Within PET-OMat-S+D3(BJ) (machine-learned potential), Al2InGaSe2S2 [Cm] (Cm order with 67% unlike pairs) (remark: doubtful: it relaxed to a cell whose proportions differ from the given one's by over 8%) is found to have a formation energy of -0.66 eV per atom.
Within PBEsol, RaPb2P2 [P-3m1] is found to have a formation energy of -0.29 eV per atom.